Relaxed structures from a DFT study of Al on Ga's site near the interface of Al2O3 on GaN(0001)

They can include metastable forms and reference structures, such as a clean host or a free molecule. Learned potentials proposed many of the starting structures, and made any amorphous part.

A periodic cell (Al53Ga74H4N75O79, charge -1, net moment 1 μB), relaxed in r2SCAN:
285
Lattice="11.4785 0 0 -0.4415 11.47 0 -0.3313 -0.3754 23.6772" pbc="T T T"
N 7.864 5.5 0.028
N 0.795 10.09 0.026
N 8.742 2.459 0.102
N 2.526 4.007 0.077
N 10.956 4.789 0.121
N 6.965 8.556 0.144
N 6.542 0.175 0.225
N 0.338 1.69 0.183
N 4.75 6.267 0.162
N 1.687 7.064 0.245
N 3.908 9.367 0.185
N 10.047 7.836 0.283
N 9.157 10.891 0.278
Ga 5.161 1.487 0.671
Ga 2.16 2.194 0.703
Ga 7.356 3.741 0.672
Ga 2.546 10.63 0.743
Ga 8.302 0.735 0.85
Ga 10.477 3.01 0.768
Ga 4.314 4.47 0.75
Ga 1.226 5.246 0.804
Ga 9.577 6.007 0.803
Ga 6.558 6.752 0.771
Ga 3.483 7.575 0.819
Ga 0.345 8.36 0.83
Ga 5.672 9.831 0.827
Ga 10.969 11.34 0.795
Ga 8.686 9.086 0.885
N 5.186 1.445 2.659
N 2.113 2.204 2.671
N 10.503 2.974 2.717
N 7.396 3.732 2.668
N 4.309 4.492 2.709
N 1.229 5.268 2.742
N 6.532 6.79 2.727
N 2.541 10.625 2.704
N 10.955 11.377 2.735
N 8.289 0.694 2.774
N 9.613 6.019 2.75
N 3.438 7.566 2.754
N 0.355 8.334 2.763
N 8.725 9.094 2.806
N 5.65 9.858 2.761
Ga 3.433 0.938 3.346
Ga 5.641 3.217 3.334
Ga 6.509 0.189 3.369
Ga 0.354 1.698 3.362
Ga 8.727 2.488 3.371
Ga 2.55 3.978 3.361
Ga 10.943 4.751 3.388
Ga 7.841 5.501 3.362
Ga 4.764 6.275 3.359
Ga 1.673 7.048 3.397
Ga 10.061 7.806 3.394
Ga 6.957 8.571 3.407
Ga 3.869 9.361 3.375
Ga 0.797 10.115 3.401
Ga 9.182 10.887 3.402
N 6.52 0.181 5.318
N 3.425 0.933 5.307
N 0.348 1.689 5.321
N 8.74 2.47 5.327
N 5.644 3.223 5.295
N 2.541 3.984 5.319
N 10.943 4.747 5.341
N 7.849 5.516 5.314
N 4.76 6.289 5.312
N 1.662 7.045 5.345
N 10.065 7.808 5.345
N 6.966 8.588 5.349
N 3.865 9.358 5.328
N 0.785 10.105 5.342
N 9.188 10.881 5.35
Ga 4.316 4.498 5.929
Ga -0.084 -0.087 6.003
Ga 8.29 0.681 5.966
Ga 5.187 1.446 5.952
Ga 2.105 2.201 5.976
Ga 10.509 2.961 5.981
Ga 7.407 3.736 5.956
Ga 1.225 5.261 5.989
Ga 9.612 6.023 5.969
Ga 6.53 6.794 5.954
Ga 3.433 7.566 5.954
Ga 0.346 8.325 5.998
Ga 8.745 9.091 5.978
Ga 5.633 9.87 5.963
Ga 2.541 10.628 5.985
N 8.296 0.666 7.921
N 5.171 1.445 7.901
N 2.096 2.2 7.938
N 10.519 2.945 7.944
N 7.413 3.738 7.909
N 4.313 4.51 7.875
N 9.611 6.023 7.921
N 6.54 6.814 7.899
N 3.425 7.573 7.903
N 8.761 9.09 7.928
N 5.624 9.884 7.913
N 2.489 10.615 7.943
N 1.215 5.266 7.962
N 0.356 8.357 7.96
N -0.486 11.342 7.967
Ga 8.737 2.45 8.546
Ga 5.631 3.231 8.51
Ga 2.569 3.98 8.544
Ga 4.766 6.3 8.49
Ga 6.974 8.617 8.518
Ga 3.853 9.365 8.541
Ga 6.511 0.203 8.563
Ga 3.416 0.924 8.583
Ga 0.35 1.658 8.628
Ga 10.906 4.744 8.582
Ga 7.844 5.529 8.56
Ga 1.672 7.065 8.576
Ga 10.072 7.793 8.586
Al 0.788 10.084 8.602
Ga 9.202 10.877 8.579
N 5.63 3.253 10.441
N 4.779 6.321 10.415
N 6.484 0.253 10.515
N 3.4 0.924 10.542
N 8.739 2.45 10.487
N 2.601 3.975 10.508
N 7.814 5.533 10.526
N 10.069 7.753 10.544
N 6.986 8.667 10.453
N 3.853 9.374 10.485
N 0.802 10.02 10.521
N 9.215 10.886 10.528
N 0.344 1.632 10.627
N 10.875 4.741 10.56
N 1.697 7.029 10.565
Ga 1.224 5.215 11.003
Ga 10.477 2.925 11.142
Ga 7.393 3.719 11.052
Ga 4.375 4.56 11.071
Ga 6.509 6.87 11.068
Ga 3.487 7.586 11.089
Ga 8.771 9.109 11.089
Ga 5.629 9.925 11.063
Ga 8.28 0.667 11.181
Ga 5.138 1.524 11.18
Ga 2.12 2.212 11.194
Ga 0.341 8.246 11.241
Ga 2.529 10.609 11.193
Ga 9.537 6.019 11.275
Ga -0.504 11.263 11.282
H 8.309 0.608 12.715
O 1.108 5.026 12.839
O 6.574 7.386 12.837
O 7.314 3.368 12.881
O 4.776 4.791 12.919
O 3.874 7.512 12.895
O 9.068 8.964 12.923
O 5.332 9.999 12.882
O 4.761 1.962 12.96
O 1.835 2.449 13.037
O 10.399 3.002 13.088
O 9.025 6.134 13.141
O -0.244 10.695 13.081
O 2.553 10.835 13.086
O 0.223 7.858 13.163
Al 5.605 3.326 13.747
Al 8.133 7.673 13.657
Al 0.52 3.582 13.786
Al 5.289 8.385 13.805
Al 8.733 2.907 13.883
Al 4.022 6.07 13.921
Al 0.836 6.38 13.931
Al 4.16 10.893 13.939
Al 10.568 9.198 14.06
Al 1.13 11.14 14.289
Al 2.87 2.4 14.496
O 8.651 1.338 14.755
O -0.29 5.241 14.83
O 2.42 6.204 14.766
Al 9.338 5.741 14.913
O 6.963 8.622 14.855
O 5.536 0.47 15.007
O 4.12 3.616 14.997
O 4.243 9.421 14.976
O 5.077 6.86 15.067
O 9.651 7.629 15.106
O 3.05 0.749 15.214
O 0.416 0.79 15.151
O 6.643 2.983 15.234
O 8.973 4.02 15.185
O 0.716 9.637 15.232
O 9.443 10.247 15.211
Al 10.145 0.503 15.357
O 1.375 3.144 15.353
Al 7.021 1.178 15.588
O 7.524 5.943 15.657
Al 7.962 9.642 15.939
Al 6.498 7.321 16.125
Al 7.46 4.223 16.292
Al 4.497 0.844 16.496
Al 2.414 6.493 16.513
Al 0.635 1.971 16.617
Al -0.166 5.063 16.63
O 7.254 11.095 16.555
Al 4.346 3.969 16.726
Al 4.066 9.159 16.664
O 10.334 1.429 16.836
O 2.579 8.219 16.849
O 0.744 6.484 16.926
Al 0.978 9.12 16.889
O 9.725 5.83 16.959
Al 9.623 7.616 17.019
O 7.971 8.276 17.082
O 6.147 1.44 17.206
O 3.818 2.373 17.281
O 5.328 8.06 17.349
O 5.923 4.528 17.374
O 3.234 5.221 17.415
O 10.771 8.909 17.434
O -0.025 3.545 17.497
O 3.975 10.757 17.457
O 8.507 3.819 17.772
Al 9.578 2.464 18.014
Al 7.152 0.372 18.075
O 1.507 1.387 18.1
O 1.559 9.866 18.473
O 8.5 1.197 18.748
Al 9.06 5.364 18.692
Al 3.309 2.329 18.972
O 9.698 7.232 19
Al 5.071 7.682 19.064
Al 10.266 9.304 19.119
Al 1.529 -0.014 19.203
Al 5.894 4.644 19.204
O 5.907 10.802 19.248
O 2.132 3.681 19.332
O 8.675 10.127 19.34
O -0.632 11.022 19.31
Al 0.311 3.475 19.381
O 10.713 4.967 19.43
Al 2.929 5.323 19.372
O 4.648 6.017 19.419
O 3.747 8.819 19.414
Al 4.09 10.66 19.357
O 10.57 2.199 19.5
O 1.681 6.647 19.463
O 3.396 0.611 19.593
Al 1.945 8.452 19.647
Al 9.861 0.506 19.673
O 4.807 3.277 19.668
O 7.538 5.215 19.701
Al -0.191 6.67 19.808
O 6.5 8.098 19.932
Al 7.111 9.692 19.862
O 0.118 8.506 20.072
O 1.581 -0.274 21.13
O 6.734 2.093 21.329
O 0.538 3.634 21.302
O 3.048 5.133 21.296
O 3.978 10.626 21.317
O 9.319 0.631 21.404
O 3.399 2.29 21.541
O 5.807 4.778 21.519
O 10.783 6.319 21.547
O 2.043 8.659 21.465
Al 5.241 2.943 21.558
O 8.967 3.86 21.571
O 7.241 9.763 21.63
Al 3.164 0.462 21.677
Al 7.606 5.136 21.651
O 8.023 6.926 21.718
O 4.828 7.646 21.734
O 10.023 9.266 21.724
Al 0.477 9.597 21.762
Al 8.347 2.137 21.894
Al 2.233 3.646 21.872
Al 10.61 4.522 21.922
Al 6.632 8.073 21.888
Al 4.478 5.899 21.981
Al 3.666 9.009 22.012
Al 9.63 7.529 22.137
Al 8.764 10.482 22.141
H -0.013 1.294 22.838
H 6.246 -0.23 22.881
H 1.354 6.714 22.902
N 3.094 0.513 23.643
N 5.261 2.868 23.636

A periodic cell (Al53Ga74H4N75O79), relaxed in r2SCAN:
285
Lattice="11.4785 0 0 -0.4415 11.47 0 -0.3313 -0.3754 23.6772" pbc="T T T"
N 7.861 5.499 0.04
N 0.794 10.09 0.037
N 8.74 2.459 0.112
N 2.525 4.007 0.083
N 10.954 4.788 0.126
N 6.539 0.174 0.234
N 0.337 1.69 0.193
N 4.748 6.267 0.171
N 6.963 8.556 0.152
N 3.905 9.367 0.19
N 1.684 7.064 0.253
N 10.045 7.834 0.292
N 9.155 10.89 0.285
Ga 5.159 1.486 0.675
Ga 2.159 2.195 0.705
Ga 7.354 3.74 0.676
Ga 2.545 10.629 0.745
Ga 10.475 3.01 0.772
Ga 4.312 4.47 0.754
Ga 1.224 5.245 0.805
Ga 9.575 6.006 0.806
Ga 6.556 6.752 0.774
Ga 3.481 7.575 0.821
Ga 0.342 8.359 0.834
Ga 5.669 9.83 0.829
Ga 10.966 11.339 0.798
Ga 8.3 0.734 0.853
Ga 8.684 9.085 0.888
N 5.184 1.444 2.666
N 2.112 2.204 2.677
N 10.503 2.974 2.723
N 7.396 3.731 2.676
N 4.307 4.492 2.716
N 1.227 5.266 2.747
N 6.53 6.789 2.734
N 2.54 10.625 2.709
N 10.954 11.377 2.74
N 8.289 0.694 2.78
N 9.612 6.018 2.756
N 3.436 7.566 2.759
N 0.354 8.333 2.769
N 8.724 9.093 2.811
N 5.648 9.857 2.765
Ga 3.432 0.937 3.347
Ga 5.64 3.217 3.335
Ga 6.508 0.188 3.37
Ga 0.353 1.698 3.363
Ga 8.727 2.487 3.373
Ga 2.548 3.978 3.363
Ga 10.942 4.751 3.39
Ga 7.84 5.5 3.363
Ga 4.762 6.275 3.36
Ga 1.671 7.047 3.398
Ga 10.06 7.805 3.394
Ga 6.956 8.57 3.408
Ga 3.868 9.36 3.376
Ga 0.796 10.114 3.403
Ga 9.181 10.886 3.402
N 6.518 0.182 5.319
N 3.423 0.933 5.308
N 0.346 1.69 5.322
N 8.74 2.47 5.329
N 5.643 3.223 5.296
N 2.539 3.984 5.322
N 10.942 4.747 5.343
N 7.848 5.516 5.315
N 4.758 6.29 5.313
N 1.661 7.044 5.347
N 10.065 7.808 5.346
N 6.965 8.588 5.35
N 3.863 9.358 5.328
N 0.783 10.106 5.344
N 9.187 10.881 5.351
Ga 4.315 4.499 5.928
Ga -0.085 -0.088 6.003
Ga 8.289 0.681 5.965
Ga 5.186 1.446 5.951
Ga 2.103 2.201 5.976
Ga 10.508 2.961 5.982
Ga 7.406 3.737 5.955
Ga 1.224 5.261 5.99
Ga 9.611 6.023 5.969
Ga 6.53 6.794 5.953
Ga 3.432 7.567 5.954
Ga 0.345 8.325 5.998
Ga 8.744 9.091 5.977
Ga 5.633 9.87 5.962
Ga 2.54 10.628 5.985
N 8.297 0.666 7.917
N 5.171 1.445 7.897
N 2.095 2.2 7.936
N 10.521 2.945 7.943
N 7.414 3.737 7.905
N 4.313 4.51 7.871
N 9.611 6.023 7.919
N 6.54 6.813 7.896
N 3.425 7.573 7.901
N 8.762 9.089 7.925
N 5.624 9.882 7.908
N 2.489 10.615 7.94
N 1.215 5.266 7.961
N 0.356 8.356 7.957
N -0.486 11.342 7.965
Ga 8.737 2.449 8.544
Ga 5.632 3.231 8.507
Ga 2.569 3.98 8.542
Ga 4.767 6.3 8.489
Ga 6.974 8.617 8.516
Ga 3.853 9.366 8.54
Ga 6.512 0.201 8.558
Ga 3.416 0.924 8.582
Ga 0.35 1.658 8.628
Ga 10.905 4.745 8.58
Ga 7.844 5.529 8.559
Ga 1.672 7.066 8.575
Ga 10.072 7.793 8.584
Al 0.789 10.084 8.602
Ga 9.202 10.876 8.577
N 5.63 3.254 10.433
N 4.78 6.321 10.411
N 6.986 8.667 10.448
N 6.486 0.252 10.505
N 3.398 0.926 10.537
N 8.74 2.452 10.482
N 2.599 3.977 10.503
N 7.814 5.534 10.521
N 10.069 7.754 10.538
N 3.852 9.376 10.479
N 0.802 10.02 10.519
N 9.216 10.886 10.524
N 0.345 1.634 10.624
N 10.875 4.743 10.555
N 1.697 7.031 10.559
Ga 7.392 3.72 11.05
Ga 1.224 5.218 11.002
Ga 10.476 2.927 11.142
Ga 4.375 4.559 11.069
Ga 6.509 6.87 11.069
Ga 3.489 7.588 11.086
Ga 8.771 9.11 11.089
Ga 5.63 9.924 11.061
Ga 8.28 0.668 11.179
Ga 5.143 1.522 11.171
Ga 2.122 2.214 11.198
Ga 0.341 8.247 11.24
Ga 2.529 10.61 11.194
Ga 9.536 6.021 11.273
Ga -0.505 11.264 11.281
H 8.313 0.611 12.712
O 1.105 5.032 12.834
O 6.579 7.388 12.834
O 4.781 1.943 12.948
O 7.316 3.37 12.874
O 4.772 4.783 12.913
O 3.878 7.512 12.888
O 9.072 8.964 12.919
O 5.332 10.003 12.877
O 1.837 2.456 13.037
O 10.397 3.006 13.08
O 9.032 6.133 13.132
O -0.243 10.701 13.077
O 2.552 10.835 13.08
O 0.226 7.859 13.153
Al 5.604 3.315 13.743
Al 8.137 7.674 13.659
Al 0.515 3.592 13.787
Al 5.292 8.39 13.805
Al 8.73 2.907 13.883
Al 4.026 6.071 13.916
Al 0.839 6.384 13.931
Al 4.16 10.904 13.936
Al 10.569 9.201 14.062
Al 1.131 11.138 14.293
Al 2.854 2.401 14.511
O 8.655 1.336 14.749
O -0.287 5.239 14.826
O 2.425 6.203 14.76
Al 9.342 5.74 14.911
O 6.964 8.625 14.851
O 5.539 0.472 15.009
O 4.12 3.604 14.992
O 4.245 9.427 14.97
O 5.08 6.863 15.061
O 9.651 7.628 15.099
O 3.052 0.744 15.207
O 0.419 0.786 15.162
O 6.65 2.982 15.226
O 8.977 4.021 15.182
O 0.712 9.629 15.227
O 9.443 10.248 15.21
Al 10.146 0.505 15.363
O 1.366 3.146 15.353
Al 7.026 1.178 15.589
O 7.528 5.946 15.65
Al 7.961 9.644 15.938
Al 6.5 7.323 16.123
Al 7.461 4.226 16.287
Al 4.502 0.845 16.497
Al 2.42 6.498 16.508
Al 0.63 1.977 16.627
Al -0.159 5.071 16.63
O 7.257 11.098 16.558
Al 4.343 3.968 16.721
Al 4.07 9.165 16.66
O 10.33 1.443 16.836
O 2.586 8.223 16.845
O 0.745 6.503 16.905
Al 0.976 9.107 16.887
O 9.729 5.83 16.959
Al 9.622 7.616 17.018
O 7.971 8.277 17.08
O 6.149 1.444 17.206
O 3.815 2.372 17.276
O 5.328 8.062 17.349
O 5.921 4.529 17.366
O 3.228 5.219 17.412
O 10.767 8.91 17.433
O -0.009 3.558 17.504
O 3.976 10.759 17.46
O 8.504 3.823 17.771
Al 9.563 2.462 18.022
Al 7.147 0.372 18.078
O 1.51 1.393 18.11
O 1.555 9.861 18.474
Al 9.058 5.365 18.695
O 8.495 1.193 18.757
Al 3.298 2.324 18.965
O 9.696 7.229 19.003
Al 5.07 7.683 19.063
Al 10.266 9.307 19.117
Al 1.529 -0.017 19.205
Al 5.89 4.642 19.195
O 2.132 3.681 19.345
O 5.904 10.802 19.253
O -0.633 11.025 19.31
Al 0.308 3.476 19.384
O 10.706 4.966 19.446
Al 2.926 5.324 19.374
O 4.646 6.016 19.42
O 3.745 8.818 19.425
O 8.677 10.126 19.356
Al 4.089 10.659 19.36
O 10.565 2.202 19.501
O 1.673 6.647 19.462
O 3.392 0.61 19.601
Al 9.86 0.507 19.681
O 4.805 3.276 19.669
O 7.533 5.211 19.705
Al 1.941 8.451 19.651
Al -0.197 6.671 19.816
O 6.495 8.099 19.939
Al 7.109 9.692 19.868
O 0.112 8.508 20.079
O 1.578 -0.276 21.139
O 6.73 2.09 21.344
O 0.535 3.629 21.311
O 3.043 5.138 21.304
O 3.976 10.626 21.327
O 9.32 0.633 21.414
O 5.803 4.775 21.534
O 2.037 8.654 21.472
O 3.402 2.29 21.555
Al 5.236 2.943 21.555
O 8.961 3.86 21.582
Al 7.6 5.133 21.65
O 10.782 6.32 21.558
O 7.237 9.762 21.639
Al 3.162 0.461 21.679
O 8.019 6.923 21.727
O 4.827 7.645 21.746
O 10.023 9.265 21.741
Al 0.473 9.595 21.765
Al 8.345 2.136 21.9
Al 2.232 3.646 21.871
Al 10.606 4.522 21.921
Al 6.629 8.072 21.891
Al 4.475 5.898 21.986
Al 3.663 9.007 22.013
Al 9.627 7.528 22.144
Al 8.762 10.48 22.144
H -0.015 1.294 22.848
H 6.244 -0.23 22.89
H 1.35 6.715 22.91
N 3.092 0.513 23.653
N 5.26 2.867 23.651

A periodic cell (Al53Ga74H4N75O79, charge +1, net moment 1 μB), relaxed in r2SCAN:
285
Lattice="11.4785 0 0 -0.4415 11.47 0 -0.3313 -0.3754 23.6772" pbc="T T T"
N 7.86 5.5 0.041
N 0.793 10.09 0.035
N 8.738 2.461 0.109
N 2.523 4.007 0.078
N 10.951 4.789 0.12
N 6.538 0.175 0.231
N 0.335 1.69 0.188
N 4.747 6.266 0.169
N 1.683 7.065 0.25
N 6.962 8.556 0.152
N 3.904 9.367 0.186
N 10.043 7.835 0.292
N 9.153 10.892 0.282
Ga 5.156 1.487 0.666
Ga 2.157 2.196 0.695
Ga 7.351 3.741 0.667
Ga 4.309 4.47 0.745
Ga 2.543 10.629 0.736
Ga 8.299 0.736 0.845
Ga 10.473 3.013 0.761
Ga 1.222 5.245 0.793
Ga 9.574 6.007 0.797
Ga 6.554 6.753 0.766
Ga 3.48 7.576 0.812
Ga 0.34 8.36 0.826
Ga 5.667 9.83 0.82
Ga 10.965 11.339 0.79
Ga 8.683 9.088 0.881
N 5.184 1.443 2.664
N 2.112 2.203 2.672
N 10.503 2.974 2.719
N 7.396 3.731 2.674
N 4.306 4.491 2.712
N 1.228 5.266 2.741
N 6.53 6.789 2.731
N 2.54 10.623 2.706
N 10.954 11.376 2.737
N 8.289 0.694 2.776
N 9.613 6.018 2.753
N 3.436 7.565 2.754
N 0.355 8.332 2.765
N 8.724 9.093 2.808
N 5.648 9.857 2.761
Ga 3.432 0.935 3.34
Ga 5.641 3.215 3.328
Ga 6.509 0.186 3.363
Ga 0.354 1.697 3.356
Ga 8.729 2.486 3.366
Ga 2.548 3.976 3.355
Ga 10.943 4.75 3.383
Ga 7.842 5.499 3.356
Ga 4.763 6.273 3.353
Ga 1.672 7.045 3.391
Ga 10.061 7.804 3.388
Ga 6.958 8.569 3.401
Ga 3.869 9.359 3.369
Ga 0.796 10.113 3.397
Ga 9.183 10.886 3.395
N 6.519 0.182 5.314
N 3.422 0.933 5.303
N 0.346 1.69 5.318
N 8.741 2.47 5.324
N 5.643 3.224 5.291
N 2.538 3.984 5.316
N 10.943 4.748 5.339
N 7.849 5.517 5.31
N 4.758 6.29 5.308
N 1.661 7.044 5.342
N 10.065 7.808 5.341
N 6.965 8.589 5.344
N 3.863 9.359 5.323
N 0.783 10.106 5.34
N 9.188 10.882 5.346
Ga 5.183 1.448 5.947
Ga 4.312 4.5 5.924
Ga 6.528 6.797 5.949
Ga 11.393 -0.085 6.002
Ga 8.288 0.683 5.961
Ga 2.102 2.202 5.974
Ga 10.508 2.963 5.98
Ga 7.405 3.739 5.951
Ga 1.223 5.262 5.988
Ga 9.611 6.025 5.966
Ga 3.43 7.568 5.951
Ga 0.344 8.327 5.996
Ga 8.744 9.093 5.974
Ga 5.631 9.872 5.958
Ga 2.538 10.629 5.983
N 8.299 0.665 7.912
N 5.172 1.444 7.891
N 2.097 2.199 7.932
N 10.523 2.945 7.939
N 7.417 3.737 7.899
N 4.314 4.509 7.866
N 9.614 6.023 7.914
N 6.543 6.812 7.891
N 3.427 7.571 7.896
N 8.765 9.089 7.92
N 5.626 9.881 7.902
N 2.491 10.614 7.936
N 1.217 5.264 7.957
N 0.359 8.354 7.953
N -0.483 11.342 7.962
Ga 8.742 2.447 8.545
Ga 5.636 3.229 8.505
Ga 2.572 3.977 8.545
Ga 4.771 6.297 8.49
Ga 6.978 8.615 8.517
Ga 3.856 9.363 8.54
Ga 6.516 0.199 8.557
Ga 3.419 0.921 8.583
Ga 0.353 1.656 8.632
Ga 10.908 4.744 8.583
Ga 7.848 5.527 8.56
Ga 1.675 7.063 8.577
Ga 10.075 7.792 8.587
Al 0.791 10.081 8.604
Ga 9.206 10.875 8.579
N 5.633 3.254 10.426
N 4.783 6.32 10.407
N 6.988 8.668 10.443
N 6.49 0.25 10.498
N 3.401 0.925 10.533
N 8.743 2.45 10.478
N 2.602 3.976 10.5
N 7.817 5.534 10.517
N 10.071 7.753 10.536
N 3.854 9.375 10.475
N 0.803 10.018 10.518
N 9.22 10.885 10.52
N 0.348 1.634 10.622
N 10.877 4.743 10.551
N 1.699 7.03 10.555
Ga 1.225 5.219 11.005
Ga 10.477 2.927 11.148
Ga 7.393 3.721 11.051
Ga 4.377 4.558 11.072
Ga 6.511 6.87 11.074
Ga 3.489 7.588 11.089
Ga 8.772 9.111 11.095
Ga 5.63 9.925 11.065
Ga 8.281 0.668 11.181
Ga 5.146 1.521 11.17
Ga 2.125 2.214 11.206
Ga 0.342 8.248 11.247
Ga 2.529 10.61 11.198
Ga 9.537 6.022 11.281
Ga -0.503 11.265 11.289
H 8.314 0.599 12.712
O 1.106 5.035 12.832
O 6.585 7.393 12.832
O 4.788 1.941 12.939
O 7.319 3.367 12.869
O 4.778 4.784 12.908
O 3.884 7.511 12.884
O 9.076 8.964 12.917
O 5.331 10.007 12.874
O 1.837 2.46 13.038
O 10.397 3.009 13.077
O 9.035 6.133 13.13
O 0.229 7.858 13.149
O -0.241 10.704 13.077
O 2.552 10.834 13.076
Al 5.605 3.312 13.744
Al 8.142 7.676 13.666
Al 0.511 3.599 13.792
Al 5.295 8.394 13.808
Al 8.728 2.908 13.886
Al 4.032 6.071 13.916
Al 0.843 6.387 13.935
Al 4.158 10.909 13.938
Al 10.572 9.203 14.069
Al 1.133 11.138 14.3
Al 2.846 2.402 14.519
O 8.657 1.334 14.743
O -0.283 5.236 14.823
O 2.432 6.202 14.756
O 6.966 8.63 14.85
Al 9.345 5.74 14.913
O 5.541 0.478 15.005
O 4.121 3.603 14.985
O 4.247 9.431 14.968
O 5.084 6.866 15.058
O 9.651 7.629 15.095
O 3.056 0.739 15.198
O 0.422 0.784 15.171
O 6.656 2.983 15.22
O 8.98 4.023 15.182
O 0.71 9.623 15.223
O 9.443 10.251 15.209
Al 10.148 0.507 15.367
O 1.365 3.147 15.354
Al 7.029 1.179 15.588
O 7.531 5.95 15.644
Al 7.961 9.649 15.94
Al 6.503 7.326 16.125
Al 7.461 4.229 16.284
Al 4.507 0.846 16.494
Al 2.425 6.503 16.503
Al 0.627 1.985 16.633
Al -0.152 5.079 16.63
O 7.259 11.103 16.558
Al 4.34 3.97 16.716
Al 4.073 9.169 16.659
O 10.328 1.457 16.835
O 2.593 8.226 16.843
O 0.745 6.524 16.884
Al 0.976 9.096 16.884
O 9.733 5.832 16.956
Al 9.621 7.617 17.018
O 7.971 8.278 17.078
O 6.149 1.45 17.203
O 3.81 2.373 17.266
O 5.329 8.064 17.347
O 5.918 4.534 17.357
O 3.223 5.219 17.41
O 10.764 8.912 17.43
O 0.004 3.571 17.507
O 3.978 10.763 17.459
O 8.5 3.828 17.77
Al 9.551 2.463 18.026
Al 7.143 0.375 18.078
O 1.515 1.403 18.117
O 1.553 9.859 18.47
Al 9.057 5.368 18.694
O 8.49 1.194 18.76
Al 3.282 2.321 18.95
O 9.694 7.228 19
Al 5.069 7.683 19.061
Al 10.267 9.314 19.111
Al 1.529 -0.018 19.203
Al 5.886 4.642 19.184
O 5.903 10.803 19.252
O -0.633 11.031 19.304
Al 0.306 3.478 19.382
O 2.131 3.683 19.353
Al 2.923 5.327 19.371
O 4.644 6.016 19.419
O 3.744 8.819 19.429
O 8.679 10.129 19.363
Al 4.089 10.66 19.358
O 10.56 2.206 19.498
O 10.699 4.965 19.457
O 1.667 6.648 19.454
O 3.391 0.61 19.602
Al 1.939 8.452 19.647
Al 9.86 0.509 19.68
O 4.801 3.275 19.66
O 7.527 5.212 19.701
Al -0.201 6.674 19.817
O 6.494 8.1 19.939
Al 7.108 9.694 19.866
O 0.108 8.512 20.079
O 1.576 -0.277 21.137
O 6.724 2.085 21.346
O 0.531 3.624 21.313
O 3.038 5.143 21.303
O 3.976 10.628 21.327
O 9.321 0.636 21.415
Al 5.231 2.943 21.537
O 5.8 4.772 21.535
O 2.035 8.652 21.471
O 3.404 2.291 21.558
O 8.955 3.86 21.58
Al 7.596 5.134 21.637
O 10.783 6.325 21.561
O 7.235 9.763 21.639
Al 3.162 0.462 21.668
O 8.017 6.921 21.728
O 4.827 7.644 21.748
O 10.023 9.266 21.746
Al 0.471 9.594 21.758
Al 8.342 2.136 21.892
Al 2.231 3.646 21.858
Al 10.602 4.524 21.906
Al 6.627 8.072 21.883
Al 4.474 5.899 21.978
Al 3.661 9.007 22.003
Al 9.624 7.53 22.14
Al 8.76 10.482 22.137
H -0.017 1.295 22.844
H 6.241 -0.228 22.887
H 1.349 6.716 22.906
N 3.09 0.513 23.651
N 5.258 2.867 23.653
